{"compound": "a 4-atom Mo cluster on α-cristobalite SiO2(101) with 2.4 OSiMe3 and 2.4 OH per nm²", "system": "lowest form found, unreacted with the surface", "method": "r2SCAN+rVV10", "remark": "this method missed its lab check; may include a change of the surface itself; an atom lies within the surface; rests on an intact structure that is metastable against reacting with the surface", "energy per atom relative to the bulk metal [eV]": 3.57, "binding energy per atom against free atoms (positive if bound) [eV]": 2.41, "energy to split into adsorbed clusters of 2 and 2 atoms [eV]": 2.62}
{"compound": "am-InGaZnO4", "system": "O atom (bonded to 2 Ga and 1 Zn at 1.83 to 2.15 Å), quenched, defect-free, sample ID 2", "method": "HSE06 on r2SCAN geometries", "remark": "such values missed their lab check; a learned potential made the glass; the sign means little, as η is near 1", "quadrupole coupling C_Q of ¹⁷O [MHz]": 4.31}
{"compound": "Mo(110)-(2×1) with 0.5 ML of O in threefold hollow sites", "system": "surface O atom (bonded to 3 Mo, and to Al of the adsorbate; 0.2 Å above the adsorbate-free surface's top heavy atom) beside intact adsorbed AlMe2Cl, surface coverage 0.89 nm⁻²", "method": "RPBE ΔSCF on r2SCAN+rVV10 geometries", "remark": "its lab check passed, but had no case like this; at best metastable, as a reacted form is lower", "core-level O 1s binding energy (from the Fermi level, calibrated to one measured line) [eV]": 530.99}
{"compound": "gaseous BMe2F", "system": "name: fluorodimethylborane", "method": "CCSD(T)//ωB97X-D3(BJ)", "vertical ionization energy [eV]": 11.40, "adiabatic ionization energy [eV]": 10.52}
{"compound": "amorphous indium gallium oxide with an atomic In:Ga ratio of 1:1", "system": "O atom (bonded to 1 In and 2 Ga; 3.45 Å from the defect) at an O vacancy (charge +2; the missing O was bonded to 1 In and 2 Ga; nearest metals Ga at 1.8 Å, In at 2.3 Å, Ga at 2.7 Å, Ga at 2.8 Å and In at 3.2 Å)", "method": "HSE06 on r2SCAN geometries", "remark": "such values missed their lab check; a learned potential made the glass; includes a lasting rearrangement of the glass", "quadrupole coupling C_Q of ¹⁷O [MHz]": 5.50}
{"compound": "amorphous Si3N4 with 4.3 NH2 and 4.3 NH per 100 Å² of surface", "system": "reaction [C5H7O2]* + Hf(MeCp)2Me(OMe) → Me* + [C5H7O2]Hf(MeCp)2(OMe) (Hf(MeCp)2Me(OMe) = methoxo(methyl)bis(methylcyclopentadienyl)hafnium) at a full inhibitor layer of acetylacetone (enol) (bound by Hacac + NH2* → C5H7O2* + NH3; 3.4 per nm²), less one molecule per cell,, supercell area 1.16 nm², p_gas = 10 Pa", "method": "transition-state theory on optB88-vdW//r2SCAN+rVV10", "remark": "not checked against measurements; a higher saddle may lie on the way; an unconfirmed saddle; its edge-sharing tetrahedra may be unusually reactive; one patch of a glass that a learned potential made; the slab has a lower form; with estimated vibrations", "log10 of the rate constant of the reaction from the adsorbed state in s⁻¹ (250 °C)": -22.9}
{"compound": "the Σ17 (530)[001] symmetric tilt grain boundary in diamond-cubic Si", "method": "PBEsol", "remark": "from thin grains and few k-points, so it can be tenths of an eV off", "highest occupied level relative to the bulk valence band maximum [eV]": -0.03, "lowest empty level relative to the bulk conduction band minimum [eV]": 0.01}
{"compound": "the reaction Al(acac)* → Al* + acac* on Al-terminated θ-CuAl2(001) precovered with 10.9 O per nm²", "system": "1.46 nm² cell, acac: acetylacetonate", "method": "RPBE//rev-vdW-DF2", "remark": "the surface itself rearranges; the layer rearranges into a lower form than its reference; the layer has a lower arrangement that the search missed; the saddle has no imaginary mode on a rigid slab; counts from the reactant's rearranged layer; the top may be too high, as its layer is in a higher form than the reactant's; may include a further rebuilding of the surface; the barrier may be too low, as DFT didn't follow the whole path", "activation barrier from the adsorbed reactant [eV]": 2.67}
{"compound": "isolated neutral Cu–Nb diatomic system", "system": "lowest potential curve found, separated-atom asymptote set to zero", "method": "scalar-relativistic PBE0", "remark": "not checked against measurements", "interaction energy (0.3 Å apart) [eV]": 7671.8, "interaction energy (0.35 Å apart) [eV]": 5147.7, "interaction energy (0.4 Å apart) [eV]": 3581.5, "interaction energy (0.45 Å apart) [eV]": 2546.8, "interaction energy (0.5 Å apart) [eV]": 1864.2, "interaction energy (0.6 Å apart) [eV]": 1025.2}
{"compound": "Ru(PhEt)(chd) adsorbed on Ru(0001) precovered with 7.5 O per nm²", "system": "1.59 nm² cell, PhEt: ethylbenzene, chd: 1,3-cyclohexadiene", "method": "RPBE//rev-vdW-DF2", "remark": "the same calculation in rev-vdW-DF2 missed its lab check on clean surfaces", "adsorption energy (negative if bound) [eV]": 0.95, "change in adsorption energy from the clean surface (positive if weaker) [eV]": 0.55}
{"compound": "the gas-phase dissociative ionization e⁻ + BCl(NEt2) → B(NEt2) + Cl⁺ + 2 e⁻", "method": "PBE0-D3(BJ)//ωB97X-D3(BJ)", "remark": "not checked against measurements", "thermochemical threshold energy at 0 K [eV]": 17.00}
{"compound": "4H-CSi", "space_group": "P63mc, No. 186", "system": "O interstitial defect (O_{i}), 4H phase, in the -2 charge state", "method": "PBEsol", "distance from O to Si (the nearest Si) [Å]": 1.78, "stretching force constant between O and Si (the nearest Si) [eV/Å²]": 7.3, "distance from O to Si (the 2nd to 4th nearest Si) [Å]": 1.80, "stretching force constant between O and Si (the 2nd to 4th nearest Si) [eV/Å²]": 5.3, "distance from O to C (the 3 nearest C) [Å]": 2.30, "stretching force constant between O and C (the 3 nearest C) [eV/Å²]": 8.4}
{"compound": "monoclinic HfO2", "space_group": "P21/c", "system": "C on O's site next to a vacancy of O, charge -1, spin 1/2, on the O site with 4 Hf at a mean 2.20 Å and the O site with 3 Hf at a mean 2.08 Å, about C1 symmetry, nucleus: O with 3 Hf at 2.05 to 2.14 Å, 3.61 Å from the atom with the most spin", "method": "r2SCAN on HSE06 geometries", "quadrupole coupling eQVzz/h of ¹⁷O [MHz]": 0.85, "net spin on the atom (in its Voronoi cell) [electrons]": 0.040}
{"compound": "Si dangling bond with mixed back-bonding (two O, one Si) near SiO2-covered Si(001), model 2", "system": "0.9 Å into the amorphous SiO2 from interface 1, total charge 0, reaction: Si• + HF → Si-F + H", "method": "RPBE", "remark": "one path at one site in one model; the released atom ends up bonded, not free; an end point may not be fully relaxed; not checked against measurements", "energy of the initial state relative to the neutral dangling bond alone and HF in the gas [eV]": 0.10, "reaction energy from separated reactants to separated products [eV]": -0.13}
{"compound": "one H2O molecule on free-standing monolayer h-BN with a ten-atom hole (two fused rings) whose 8 rim atoms each carry one H", "system": "the relaxed defect's two sides differ, and one is called the upper, at the transition state for passing through", "method": "r2SCAN+rVV10", "remark": "the molecule can also react with the sheet", "harmonic wavenumber of the guest with the sheet held still (7th highest mode) [cm-1]": 140, "harmonic wavenumber of the guest with the sheet held still (8th highest mode) [cm-1]": 112}
{"compound": "CInTi2", "space_group": "P63/mmc, No. 194", "system": "r2SCAN-relaxed structure", "method": "HSE06 + Boltzmann transport with a constant mean free path", "remark": "not checked against measurements", "transverse orbital magnetoresistance Δρ/ρ (averaged over three axes, with field times mean free path at 100 T nm) [%]": 0.85, "transverse orbital magnetoresistance Δρ/ρ (averaged over three axes, with field times mean free path at 1000 T nm) [%]": 36, "longitudinal orbital magnetoresistance Δρ/ρ (averaged over three axes, with field times mean free path at 100 T nm) [%]": 0.10, "longitudinal orbital magnetoresistance Δρ/ρ (averaged over three axes, with field times mean free path at 1000 T nm) [%]": 1.8}
{"compound": "the aqueous cleavage of the Ge-N bond of Ge(OH)3-NH2 (a cluster model of the oxidised surface of a nitride of Ge) by H2O2 (keeping its O-O bond)", "system": "3 further explicit waters, etchant at 1 mol/L, associative path", "method": "PBE0-D3(BJ)/SMD//B3LYP-D4", "remark": "this method missed its lab check", "Gibbs energy of the third intermediate relative to the separated reactants (adduct, 25 °C) [kJ/mol]": 16.7, "Gibbs energy of the fourth transition state relative to the separated reactants (Ge-O breaks, 25 °C) [kJ/mol]": 23.2, "Gibbs energy of the fourth intermediate relative to the separated reactants (adduct, 25 °C) [kJ/mol]": -18.5, "Gibbs energy of the fifth transition state relative to the separated reactants (Ge-N breaks, 25 °C) [kJ/mol]": 20.3, "Gibbs energy of the product complex relative to the separated reactants (25 °C) [kJ/mol]": -8.3}
{"compound": "Si(001)–Si3N4 interface", "system": "Si atom (bonded to 1 O at 1.61 Å and 3 N at 1.67 to 1.77 Å; bonded to the added O; 1.7 Å into the amorphous Si3N4 from the interface) at an N dangling bond (backed by two Si) with O in place of the N (charge 0; 0.6 Å into the amorphous Si3N4 from the interface) in a stack", "method": "PBEsol ΔSCF on HSE06 geometries", "remark": "atoms' shifts narrowly missed their lab check; one small model of the interface; the frozen core made Si's shifts 12% too large in test molecules; includes this model's interface dipole", "core-level Si 2p binding-energy shift (relative to the mean line inside the Si without the defect) [eV]": 2.64, "initial-state part of the Si 2p shift (relative to the mean line inside the Si without the defect) [eV]": 1.30, "final-state (screening) part of the Si 2p shift (relative to the mean line inside the Si without the defect) [eV]": 1.34}
{"compound": "NCO⁻ + Se(NCO) fragmentation channel of gas-phase Se(NCO)2⁻", "method": "ωB97M-V//ωB97X-D3(BJ)", "remark": "not checked against measurements", "dissociation energy at 0 K [eV]": 1.18}
{"compound": "RhCl(CO)2 adsorbed on the Rh(211) surface", "method": "optB88-vdW//rev-vdW-DF2", "remark": "the same calculation in rev-vdW-DF2 missed its lab check; some starts fell apart, so it may be short-lived", "adsorption energy (negative if bound) [eV]": -4.29, "formation energy (against Rh(s), CH4(g), H2O(g), HCl(g) and H2(g)) [eV]": 0.50}
{"compound": "gas-phase dissociative ionization e⁻ + tBuOH → OtBu + H⁺ + 2 e⁻", "system": "parent molecule: tert-butanol", "method": "r2SCAN-D4//ωB97X-D3(BJ)", "thermochemical threshold energy at 0 K [eV]": 17.85}
{"compound": "β′-AuZn", "method": "LAK", "remark": "not checked against measurements; the lattice has imaginary phonons at 295 K in one or more functionals", "product ρλ of resistivity and mean free path (constant mean free path) [×10⁻¹⁶ Ω m²]": 8.30}
{"compound": "Te grain boundary diffusion along the Σ9 (221)[1-10] symmetric tilt boundary in fcc Ag", "method": "RPBE", "remark": "the same calculation in r2SCAN missed its lab check; may depend on the cell's width", "migration barrier of the Te interstitial or interstitialcy (along [1-10]) [eV]": 0.39, "migration barrier of the Te interstitial or interstitialcy (along [11-4]) [eV]": 0.52}
{"compound": "the gas-phase dissociative electron attachment e⁻ + ZnEt(NHtBu) → ZnEt + NHtBu⁻", "method": "ωB97M-V//ωB97X-D3(BJ)", "remark": "not checked against measurements", "thermochemical threshold energy at 0 K [eV]": 2.59}